Sr2Zn3Sn5 (Ibam) | DFT (r2SCAN) | nearest-neighbour Zn–Sn distance: 2.62 Å | nearest-neighbour Sr–Sn distance: 3.52 Å
SrLa4Te5 (C2/m, monoclinic) | r2SCAN+rVV10 | nearest-neighbour La–Te distance: 3.17 Å | nearest-neighbour Sr–Te distance: 3.24 Å
HfNbIn2 (P4/mmm, tetragonal) | DFT (r2SCAN) | nearest-neighbour Hf–Nb distance: 3.00 Å | shortest In–In bond length: 3.00 Å
C13H4BF10NO2S (P-1) | r2SCAN+rVV10 | nearest-neighbour H–N distance: 1.03 Å | nearest-neighbour C–H distance: 1.09 Å | nearest-neighbour C–F distance: 1.33 Å | shortest C–C bond length: 1.38 Å | nearest-neighbour B–N distance: 1.40 Å | nearest-neighbour O–S distance: 1.43 Å